Al8CoCu2 (C2/m) by vdW-DF-C09 => theoretical electronic band gap 0.00 eV